First-principles data

Formula	Symmetry	System	Theory	Remark	Result
Fe₂O₄Si	Fmm2	under +2.25% shear between [010] and [100]	DFT-LDA	-	mean NN distance 1.732 Å; shortest Si–neighbor distance in the first coordination shell 1.637 Å; maximum distance from Si to its first-shell neighbors 1.643 Å
As₅Ga₃In₃Sb	Pm	under +0.75% shear between [001] and [010]	DFT (PBE)	-	mean NN distance 2.569 Å; shortest Ga–neighbor distance in the first coordination shell 2.502 Å; maximum distance from Ga to its first-shell neighbors 2.641 Å
SiC	P3m1	+3.38% shear strain between [0001] and [1-100]	DFT (PBEsol)	-	mean NN distance 1.877 Å; shortest Si–neighbor distance in the first coordination shell 1.875 Å; maximum distance from Si to its first-shell neighbors 1.899 Å
GeN₂Zn	R3m	constrained to the ZnSiN₂ lattice	PBE+D3(BJ)	-	mean NN distance 1.827 Å
Si₅Sn	Imm2	constrained to the GeSi₅ lattice	DFT (PBE)	-	mean NN distance 2.342 Å; mean bond length between the Sn site and its 4 nearest neighbours 2.532 Å
Mg2SiSe6S	-	sheet, -0.75% biaxial strain in its plane	DFT (PBE)	doubtful: the cells may differ in a second way, such as a distortion that only some of them made, so their differences needn't come from the stated change	mean NN distance 2.352 Å; thickness d from the bottommost to the topmost atom 3.419 Å; shortest Si–neighbor distance in the first coordination shell 2.257 Å; maximum distance from Si to its first-shell neighbors 2.348 Å
Ge₃N₈Si₃	P-6	+2% (0001) biaxial strain, out-of-plane dimension fixed	DFT (PBE)	-	mean NN distance 1.798 Å; shortest N–neighbor distance in the first coordination shell 1.768 Å; maximum distance from N to its first-shell neighbors 1.902 Å
GaAlP2	Cm	+2.4% uniaxial strain along [010], other dimensions held	r2SCAN meta-GGA	-	mean NN distance 2.376 Å; shortest Al–neighbor distance in the first coordination shell 2.372 Å; maximum distance from Al to its first-shell neighbors 2.390 Å
LuNi₅	P6/mmm	under +3.38% shear between [0001] and [11-20]	DFT (PBE)	-	mean NN distance 2.462 Å; shortest Ni–neighbor distance in the first coordination shell 2.389 Å; maximum distance from Ni to its first-shell neighbors 2.456 Å
MgCd2S3	P3m1	on the lattice of MgZn2S3	DFT (PBEsol)	-	mean NN distance 2.346 Å; mean bond length between the Cd site and its 4 nearest neighbours 2.391 Å
AlCoMnV	F-43m	constrained to the NbMnCoAl lattice	DFT (PBE)	-	mean NN distance 2.573 Å; mean bond length between the V site and its 8 nearest neighbours 2.573 Å
Se₂Ta	-	atomically thin sheet, constrained to the TaS₂ lattice	DFT (PBEsol)	-	mean NN distance 2.562 Å; thickness d from the bottommost to the topmost atom 3.427 Å; mean bond length between the Se site and its 3 nearest neighbours 2.562 Å
YIn2N3	Immm	on the lattice of YSc2N3	DFT (PBEsol)	-	mean NN distance 2.279 Å; mean bond length between the In site and its 6 nearest neighbours 2.295 Å
HfO₈Ti₂Zr	C222	+4.5% (001) biaxial strain, out-of-plane dimension fixed	DFT (PBE)	-	mean NN distance 2.056 Å; shortest Ti–neighbor distance in the first coordination shell 2.044 Å; maximum distance from Ti to its first-shell neighbors 2.054 Å
NbS₇SeSn₃	P3m1	constrained to the NbMo₃S₇Se lattice	PBE+D3(BJ)	-	mean NN distance 2.524 Å; mean bond length between the Sn site and its 6 nearest neighbours 2.574 Å
Fe₂MnSi	R-3m	+1.5% (11-20) biaxial strain, out-of-plane dimension fixed	DFT (PBE)	doubtful	mean NN distance 2.423 Å; shortest Mn–neighbor distance in the first coordination shell 2.431 Å; maximum distance from Mn to its first-shell neighbors 2.462 Å
GaB12C2	R-3m	+2.4% uniaxial strain along [0001], other dimensions held	DFT (PBEsol)	-	mean NN distance 1.700 Å; shortest B–neighbor distance in the first coordination shell 1.584 Å; maximum distance from B to its first-shell neighbors 1.894 Å
Pt3CoGeSi3	Pm	-1.5% biaxial strain in the (001) plane, other dimensions held	r2SCAN meta-GGA	-	mean NN distance 2.348 Å; shortest Si–neighbor distance in the first coordination shell 2.304 Å; maximum distance from Si to its first-shell neighbors 2.697 Å
Co₃Fe₅	Im-3m	+3% (111) biaxial strain, out-of-plane dimension fixed	DFT (PBEsol)	-	mean NN distance 2.427 Å; shortest Fe–neighbor distance in the first coordination shell 2.427 Å; maximum distance from Fe to its first-shell neighbors 2.491 Å
Mo₄Se₃Te₅	P3m1	under +1.12% shear between [1-100] and [0001]	rev-vdW-DF2	-	mean NN distance 2.640 Å; shortest Se–neighbor distance in the first coordination shell 2.560 Å; maximum distance from Se to its first-shell neighbors 2.563 Å
NbSe₄Sn	-	atomically thin sheet	DFT (PBEsol)	-	mean NN distance 2.609 Å; thickness d from the bottommost to the topmost atom 3.145 Å; a-axis lattice constant 3.576 Å; b-axis length 6.707 Å; mean bond length between the Se site and its 3 nearest neighbours 2.663 Å
Ga2SeS	-	sheet, +1% biaxial strain in its plane	DFT (PBE)	-	mean NN distance 2.445 Å; thickness d from the bottommost to the topmost atom 4.718 Å; shortest Se–neighbor distance in the first coordination shell 2.485 Å; maximum distance from Se to its first-shell neighbors 2.485 Å
MoO₅W	I4mm	constrained to the HfWO₅ lattice	DFT (PBE)	-	mean NN distance 1.928 Å; mean bond length between the Mo site and its 5 nearest neighbours 1.955 Å
Al₂Pd₂Sm	I4/mmm	constrained to the SmPd₂Ga₂ lattice	DFT (PBE)	-	mean NN distance 2.671 Å; mean bond length between the Al site and its 5 nearest neighbours 2.558 Å